* orthorhombic SrWBS<sub>5</sub> (Cmme, no. 67): r²SCAN D<sub>calc</sub> 4.04 g/cm3, energy above the convex hull of competing phases 320 meV atom⁻¹, cohesive energy 4.66 eV atom⁻¹, electronic density of states at the Fermi level N(E<sub>F</sub>) 0.13 per eV per atom
* (213) tetragonal ZnMnSn<sub>2</sub>N<sub>4</sub> surface (I-4, no. 82): r2SCAN+rVV10 surface energy γ 1.51 J/m²